Computed values

Formula  System  Functional  Calculated band gap [eV]
WMoTe2S2  sheet  HSE06  0.00